We ran RPBE//rev-vdW-DF2 on MoF6 adsorbed on Mo(110) already carrying 10.7 H adatoms per square nanometre (slab area 1.12 × 10⁻¹⁴ cm² per cell) (remark: the same calculation in rev-vdW-DF2 missed its lab check on clean surfaces; a bond is so stretched that an adsorbate may be little more than its pieces; an adsorbed state may be short-lived; a ligand has nearly left the adsorbed molecule; it binds differently on the clean surface) and found that its change in E_ads with respect to the pristine surface (positive = less strongly bound) is 0.80 eV.
When Ru(Me-amd)(CO) adsorbed on Ru(0001) precovered with 9.8 O per nm² (1.02 nm² cell, Me-amd: N,N'-dimethylacetamidinate) is calculated with rev-vdW-DF2 (remark: this method missed its lab check on clean surfaces; it binds differently on the clean surface), the change in E_ads with respect to the pristine surface (positive = less strongly bound) is 1.49 eV.